* low quartz (O2Si), (F_{i} + H_{i}) complex, charge +1, spin 1/2, about C1 symmetry, nucleus: Si with 4 O at 1.60 to 1.63 Å, 3.06 Å from the atom with the most spin: r2SCAN on HSE06 geometries (remark: HSE06, which gave the structure, may spread the hole too far) integrated spin magnetization in the atom's Voronoi volume 0.000 electrons
* clean (0001) facet of Ru, reaction Ru(dmpd)2 → C14H21Ru* + H* (by C-H scission; Ru(dmpd)2 = bis(2,4-dimethylpentadienyl)ruthenium) at a full inhibitor layer of acetic acid (bound by AcOH → C2H3O2* + ½ H2; 7.6 per nm²), in-plane cell area 1.57 nm², pressure of the gas 10 Pa: transition-state theory on r2SCAN+rVV10 (remark: not checked against measurements; from a constrained structure, not a true saddle; the inhibitors move aside, over an unknown barrier; with estimated vibrations) Arrhenius activation energy Ea with the adsorbed state as initial state, T = 250 °C 4.19 eV, log10 of the pre-exponential factor for the reaction from the adsorbed state in s⁻¹ at 250 °C 12.3, lg(k/s⁻¹) for the reaction starting from the adsorbed state, 250 °C -28.0, log10 of the reaction probability at 250 °C -42.9
* Mo (Im-3m, #229), W impurity on the (110) surface, unreconstructed vicinal (5 4 -1) surface, steps along [1-11], terrace width 11.5 Å, one W per 8.1 Å of step length, W substituting for a step-edge Mo atom: PBEsol W site moment, m(W) 0.0 μB
* phosphorus-doped germanium (Fd-3m) with a substitutional dopant concentration of 6.8×10²⁰ cm⁻³ (1.56 at.%), periodic dopants in the neutral charge state, undoped r2SCAN lattice vectors, spin-orbit effects omitted, bottom of the conduction band taken at L: r²SCAN (remark: not checked against measurements; the sampled k-points may miss some valleys) Fermi energy measured from the bottom of the conduction band in the dopant-free host with as many added electrons and a uniform neutralizing background 0.410 eV
* wurtzite InN (P63mc), B on N's site: DD-RSH-CAM nearest-neighbour B–N distance, charge state +2 1.29 Å, off-center distance of the B dopant, charge state +2 2.98 Å
* aminated (001) surface of monoclinic HfO2 with bridging NH2 and OH densities of 3.8 and 3.8 nm⁻², respectively, reaction O-H* + SiMe3(NMe2) → O-SiMe3* + HNMe2 (SiMe3(NMe2) = (dimethylamino)trimethylsilane), in-plane cell area 1.06 nm², pressure of the gas 10 Pa: transition-state theory on optB88-vdW//r2SCAN+rVV10 (remark: r2SCAN+rVV10 missed its lab check on sticking probabilities; a lower path may exist; the slab has a lower form; with estimated vibrations) lg(k/s⁻¹) for the reaction starting from the adsorbed state, 250 °C -9.1
* rutile TiO2 with 2 Ti replaced by Al and 1 oxygen vacancy in a supercell of 16 formula units, most stable configuration found, (110)-oriented film coherently strained on SnO2, P1 symmetry, ideal rutile axes with a ≤ b: PBEsol (remark: the same calculation in r2SCAN+rVV10 missed its lab check; the rutile cell can't hold a distortion that may lower it; for one orientation of the dopants; the cell is polar, so this may be a frozen ferroelectric's response; r2SCAN+rVV10 missed a lab check of how strain shifts anatase's soft mode; undoped rutile TiO2 comes out much too soft) soft phonon frequency for polarization along a 95 cm-1, frequency of the soft mode polarized along b 95 cm-1, ω_soft (E ∥ c) 58 cm-1, proportion of the ionic dielectric response along a arising from the soft phonon 0.16, soft-mode fraction of the ionic dielectric constant along b 0.10, fractional soft-mode contribution to ε_ion along c 0.27
* gaseous VI2, name: vanadium diiodide: B2GP-PLYP-D3(BJ)//ωB97X-D3(BJ) (remark: not checked against measurements; an electronic state is unsure; probably a little low, as the bonds to iodine come out too short) vertical photodetachment energy of the anion 2.07 eV